Within GGA-PBEsol, a free-standing (0001) nanofilm (thickness 0.79 nm) of cobalt [P63/mmc, hexagonal] (slab of 4 atomic layers, ordered H adlayer (9.6 atoms/nm²) on the top surface) (remark: this method missed its lab check on elements' work functions) is found to have a WF (avg. of top and bottom faces) of 5.08 eV. Within HSE, a zirconium atom occupying an aluminum lattice site neighboring a germanium atom occupying an aluminum lattice site in sapphire (alumina) (most favourable atomic arrangement for each defect charge) (remark: not checked against measurements) is found to have a formation enthalpy change ΔHf of the defect (q = -2, EF = E_VBM) at -1.5% hydrostatic volumetric strain of 723 meV, a formation enthalpy change ΔHf of the defect (q = -2, EF = E_VBM) at +1.5% hydrostatic volumetric strain of -701 meV, a change in defect formation energy at -2% biaxial strain in the (001) plane for charge state -2, with the Fermi level at the VBM of 1901 meV, a change in defect formation energy at +2% biaxial strain in the (001) plane for charge state -2, with the Fermi level at the VBM of -2253 meV, a change in defect formation energy at -1% strain under uniaxial stress along [100], charge state -2, Fermi level at the VBM of 322 meV and a change in defect formation energy at +1% strain under uniaxial stress along [100], charge state -2, Fermi level at the VBM of -406 meV. Within r²SCAN on HSE06 geometries, a zirconium atom occupying a hafnium lattice site neighboring a niobium atom occupying a hafnium lattice site in monoclinic hafnium oxide (charge -1, spin 1, about C1 symmetry, nucleus: Hf with 7 O at 2.04 to 2.26 Å, 3.41 Å from the atom with the most spin) (remark: hardly checked against measurements for such a metal; the isotropic part lacks core polarization) is found to have a ¹⁷⁷Hf isotropic hyperfine parameter a_iso of 5.14 MHz and a ¹⁷⁷Hf dipolar HFC A_dip (A∥ = A_iso + 2A_dip) of -0.11 MHz. An ordered alloy with P on 1 of 16 Ru sites in Ru [P63/mmc] (neutral Ru15P cell of symmetry Pm, in tension along [0001], other stresses relaxed) was studied in r²SCAN (remark: run without spin, though a magnetic state lies lower at the highest stress; the cell distorts with no load, and only one orientation of that was followed), where its strain energy at 1% tensile strain equals 1.8 meV atom⁻¹, its strain energy at 2.5% tensile strain equals 10.8 meV atom⁻¹, its strain energy at 5% tensile strain equals 41.6 meV atom⁻¹, its strain energy at 7.5% tensile strain equals 89.0 meV atom⁻¹, its strain energy at 8.8% tensile strain equals 117.5 meV atom⁻¹ and its strain energy at 10% tensile strain equals 148.2 meV atom⁻¹.